Crystal, Symmetry, Case, Functional, Remark, Result, expt.
monoclinic vanadium monoxide, C2/m, -, r²SCAN+U, -, ρ 5.22 g/cm3; decomposition energy ΔEd (compound minus competing phases) 128 meV/atom; DOS(EF) 0.13 per eV per atom, "VO (rock-salt, Fm-3m): density 5.758 g/cm³ (287 K)"
Cs26B2P6Te7, P-3, -, r2SCAN meta-GGA, -, ρ 4.07 g/cm3; decomposition energy ΔEd (compound minus competing phases) 83 meV/atom; E_coh 2.40 eV per atom, -
MnZn2As2, P42/nmc, -, r2SCAN meta-GGA, -, E_f -0.27 eV per atom, -
Sc2RhSb, Fm-3m, (331) surface, r2SCAN meta-GGA, perhaps lowered by a distortion, surface energy 0.58 J m-2, -
InSiPS2, P222, -, r²SCAN+rVV10, -, calculated energy gap 1.25 eV, -
Zn2CrN3, Cmc21, (110) surface, r2SCAN meta-GGA, -, WF 4.90 eV, -
MnSc2In2Al3O12, P-6m2, -, r2SCAN meta-GGA, -, net magnetization after relaxing the spin orientations 0.00 T; net moment per magnetic atom from an unconstrained noncollinear calculation 0.00 μ_B, -
trigonal ZrNb3Fe8, P3m1, -, r2SCAN meta-GGA, -, E_f -0.06 eV per atom, -
ZnGe2(NH3)2(CH3)2S4, I212121, (010) surface, r2SCAN meta-GGA, -, surface energy 0.17 J m-2, -
rhombohedral HgNiO2, R-3m, -, r²SCAN+U, -, largest atom-resolved magnetic moment 1.69 μ_B; magnetization 0.00 T; ferromagnetic stabilization energy relative to the lowest competing magnetic order -14.3 meV per magnetic atom, -
monoclinic MgNb2RuSe6, P2/m, -, r²SCAN+rVV10, -, E_f -0.92 eV per atom, -
Mo5NiP2, P42, -, r²SCAN+rVV10, -, E_f -0.37 eV per atom, -